cubic BN (boron nitride) (F-43m, no. 216), vacancy–hydrogen complex (V_B–H_i), charge -2, atom: B with 4 N at 1.48 to 1.61 Å, 2.5 Å from the defect by r2SCAN ΔSCF (remark: such values missed their lab check, which had only other elements) -> core-level B 1s binding-energy shift (relative to the perfect crystal) -1.71 eV, initial-state part of the B 1s shift (relative to the perfect crystal) -1.73 eV, final-state (screening) part of the B 1s shift (relative to the perfect crystal) 0.02 eV
(101) surface of α-cristobalite SiO2 with a single-silanol density of 4.9 nm⁻², B atom (in BCl2; bonded to 2 Cl, and to O of the surface) of the adsorbed product of the step O-H* + BCl3 → O-BCl2* + HCl, adsorbed at an areal density of 0.61/nm² by r2SCAN ΔSCF on r2SCAN+rVV10 geometries (remark: not checked against measurements; the product may have lower forms) -> core-level B 1s binding-energy shift (relative to B bonded to 3 Cl in gaseous BCl3) -0.73 eV, initial-state part of the B 1s shift (relative to B bonded to 3 Cl in gaseous BCl3) -0.27 eV, final-state (screening) part of the B 1s shift (relative to B bonded to 3 Cl in gaseous BCl3) -0.46 eV
Si (silicon), boron–bismuth complex (B_Si–Bi_Si), charge 0, atom: B with 3 Si at 2.06 to 2.07 Å and 1 Bi at 2.40 Å, part of the defect by PBEsol ΔSCF on r2SCAN geometries (remark: such values missed their lab check, which had only other elements; one k-point can split like atoms by about 0.3 eV) -> core-level B 1s binding-energy shift (relative to B on Si's site at charge -1) 0.63 eV